Calculations on rhombohedral LiNbWO6 (R3, no. 146) with r2SCAN, of the electrons alone, at long wavelengths yield a linear birefringence of 0.067 and a RI of 2.269. With r2SCAN, of the electrons alone, at long wavelengths, we obtain for tetragonal Cs5Ta2Nb3O10F10 (I4/m, no. 87) a linear birefringence of 0.353 and a RI of 1.844. Calculations on orthorhombic LiO2 (Cccm, no. 66) with HSE06, on the structure from r2SCAN, of the electrons alone, at long wavelengths yield a linear birefringence of 0.312 and a RI of 1.498. Calculations on Mg3ZnSi3As6Te (R3) with r2SCANh, of the electrons alone, at long wavelengths yield a linear birefringence of 0.011 and a RI of 2.913. With PBE0, of the electrons alone, at long wavelengths, we obtain for triclinic NaAlSi6O(CN2)4N6 (P1, no. 1) a linear birefringence of 0.298 and a RI of 1.719. Calculations on orthorhombic Ba2AlSbTe5 (Pnma, no. 62) with r2SCAN, of the electrons alone, at long wavelengths yield a linear birefringence of 0.106 and a RI of 2.856. Calculations on rhombohedral Zn(OH)2·H2O (R3, no. 146) with r2SCAN, of the electrons alone, at long wavelengths yield a linear birefringence of 0.006 and a RI of 1.523. Calculations on tetragonal In2Al3As5 (I-4m2, no. 119) with r2SCANh, of the electrons alone, at long wavelengths yield a linear birefringence of 0.009 and a RI of 2.994. As measured, Sc2O3 (Ia-3) has a refractive index of 1.994 (at 589 nm). With r2SCAN, of the electrons alone, at long wavelengths, we obtain for Sc2O3 (P-3m1) a linear birefringence of 0.113 and a RI of 2.172. With r2SCANh, of the electrons alone, at long wavelengths, we obtain for trigonal Sc2WO6 (P321, no. 150) a linear birefringence of 0.084 and a RI of 2.146. Calculations on monoclinic HfO(SeO3) (C2/c, no. 15) with r2SCAN, of the electrons alone, at long wavelengths yield a linear birefringence of 0.146 and a RI of 1.886. With HSE06, of the electrons alone, at long wavelengths, we obtain for monoclinic LiSc(CN2)2 (C2/m, no. 12) a linear birefringence of 0.703 and a RI of 1.958. Calculations on SrSm2Se4 (I-42d) with HSEsol, of the electrons alone, at long wavelengths yield a linear birefringence of 0.039 and a RI of 2.789. With HSE06, of the electrons alone, at long wavelengths, we obtain for rhombohedral CaScTa2O3N3 (R3, no. 146) a linear birefringence of 0.231 and a RI of 2.494. Calculations on rhombohedral Ba3La4O9 (R3, no. 146) with r2SCAN, of the electrons alone, at long wavelengths yield a linear birefringence of 0.013 and a RI of 1.991. Calculations on tetragonal LiBiTe2 (I4_1/amd, no. 141) with r2SCAN, of the electrons alone, at long wavelengths yield a linear birefringence of 3.007 and a RI of 6.207. With r2SCAN, of the electrons alone, at long wavelengths, we obtain for orthorhombic CaGeN2 (Pna2_1, no. 33) a linear birefringence of 0.057 and a RI of 2.249. With r2SCAN, of the electrons alone, at long wavelengths, we obtain for tetragonal NaSr4Al2B8O18Cl3 (P4_2nm, no. 102) a linear birefringence of 0.021 and a RI of 1.646. With HSEsol, of the electrons alone, at long wavelengths, we obtain for orthorhombic Ag2SiTe2Se (Cmc2_1, no. 36) a linear birefringence of 0.177 and a RI of 2.938. Experimentally, ZnSiO3 (amorphous) has a refractive index of 1.65 (at 589 nm). With r2SCAN, of the electrons alone, at long wavelengths, we obtain for orthorhombic ZnSiO3 (Pnma, no. 62) a linear birefringence of 0.007 and a RI of 1.939. With r2SCAN, of the electrons alone, at long wavelengths, we obtain for monoclinic Ba3SrSc2Ta2O12 (P2_1/m, no. 11) a linear birefringence of 0.002 and a RI of 2.118. Calculations on rhombohedral CdGaPS (R3m, no. 160) with r2SCANh, of the electrons alone, at long wavelengths yield a linear birefringence of 0.020 and a RI of 2.660. Calculations on cubic Zr3Pd3Sb4 (I-43d, no. 220) with r2SCAN, of the electrons alone, at long wavelengths yield a linear birefringence of 0.000 and a RI of 5.407. Calculations on monoclinic BaTiOF4 (C2, no. 5) with r2SCANh, of the electrons alone, at long wavelengths yield a linear birefringence of 0.189 and a RI of 1.650.